Computed values

Within HSE, CuSnBi intermetallic (F-43m) is found to have a computed E_g^SOC of 0.00 eV.
Th3Cu4P4O2 (I4/mmm) was studied in HSE, where its computed E_g^SOC equals 0.00 eV.
the indium selenide In₂Se (P-3m1) was studied in HSE, where its computed E_g^SOC equals 0.00 eV.
Nb2Pt9Ag (P4/mmm) was studied in r²SCAN, where its computed E_g^SOC equals 0.00 eV.
HfCoRhAl intermetallic (F-43m) was studied in r²SCAN, where its computed E_g^SOC equals 0.00 eV.
Within r²SCAN, La₃Pt₂Au₄ intermetallic (C2/m) is found to have a computed E_g^SOC of 0.00 eV.
the barium silver bismuth antimonide BaAg₂BiSb (P4/nmm) was studied in HSE, where its computed E_g^SOC equals 0.00 eV.
Within r²SCAN, V₃WIr₄ intermetallic (Cmmm) is found to have a computed E_g^SOC of 0.00 eV.
LaInSn₆ intermetallic (P4/mmm) was studied in r²SCAN, where its computed E_g^SOC equals 0.00 eV.
the calcium silver gold nitride Ca₄AgAuN₂ (Amm2) was studied in HSE, where its computed E_g^SOC equals 0.00 eV.
TeSeF (P-1) was studied in HSE, where its computed E_g^SOC equals 0.00 eV.
the cesium praseodymium bismuth sulfide Cs₄Pr₃BiS₈ (R-3m) was studied in r2SCAN+rVV10 (remark: 4f levels left out), where its computed E_g^SOC equals 2.40 eV.
CsNa₅Au₂ intermetallic (Immm) was studied in HSE, where its computed E_g^SOC equals 0.00 eV.
Sr₄TlSb₃O (I4/mcm) was studied in r2SCAN+rVV10, where its computed E_g^SOC equals 0.00 eV.
Cu₃Au₂Zn₂ intermetallic (C2/m) was studied in r²SCAN, where its computed E_g^SOC equals 0.00 eV.
Within r²SCAN, Fe₃Au₂ intermetallic (I4/mmm) is found to have a computed E_g^SOC of 0.00 eV.